First-principles data

WC run on In2AlSb3 (space group Pmmn), (010) surface, 11.7 Å film (remark: doubtful) finished: electronic density of states near the Fermi level (within about 0.2 eV) = 0.331 states/eV per atom
BEEF-vdW run on chalcopyrite ZnSnP2 (space group I-42d), Rh substituting for Zn, 1 in 10 (remark: doubtful: it includes the strain energy of another functional's geometry) finished: energy of substitution = 1.2 eV
PBEsol run on YB4 (space group P4/mbm, tetragonal), Br_B (site 2 of 3), with 3.12% bromine finished: electronic density of states near the Fermi level (within about 0.4 eV) = 0.161 states/eV per atom
MACE-MPA-0 (machine-learned potential) run on Ga3PAs2 (space group C2), (100) surface, 5.9 Å film finished: surface energy σ = 0.7 J/m^2
r²SCAN run on Ca2Ir2GeSi (space group P4mm, tetragonal), neutral Ir_Ge, supercell size: 24 atoms finished: electronic density of states near the Fermi level (within about 0.4 eV) = 0.427 states/eV per atom
r²SCAN run on MgLaSb2 (space group P4/nmm, tetragonal), neutral La_i, supercell size: 64 atoms finished: electronic density of states near the Fermi level (within about 0.4 eV) = 0.432 states/eV per atom
WC run on SrFe2PAs (space group I4mm, tetragonal), Sn_As, 1 of 5 replaced finished: electronic density of states near the Fermi level (within about 0.4 eV) = 0.722 states/eV per atom
PET-OMat-S (machine-learned potential) run on Y4PdNi (space group C2/c, monoclinic) finished: average volume per atom = 26 A^3/atom